Simulation summary

## TeP2O6F2 in P-3
rVV10 results
bulk modulus: 24 GPa